Simulation summary

formula & system & method & remark & initial-state O 1s core-level shift (CLS) from the mean O binding energy in the defect-free film [eV] & ΔE$_{B}$(O 1s, initial state) with respect to the same site in the defect-free cell [eV] \\
\hline
a-InGaZnO$_{4}$ cooled at a rate of 270 × 10¹² K/s & O atom (bonded to 2 In and 1 Ga; 3.76 Å from the defect) at an O vacancy (charge +2; the missing O was bonded to 2 In, 1 Ga and 1 Zn; nearest metals In at 2.3 Å, Zn at 2.5 Å, In at 3.0 Å, Ga at 3.3 Å and Ga at 3.4 Å) & r2SCAN & not checked against measurements; a learned potential made the glass; includes a lasting rearrangement of the glass; without the cell's charged background, about 0.2 eV higher per unit of positive charge; with the core hole its sign may differ & -0.22 & 0.15 \\